Calculated properties

cubic H₈As₂ClF in F4̄3m was studied in LDA (remark: doubtful: it includes the strain energy of another functional's geometry), where its formation energy equals -0.31 eV per atom.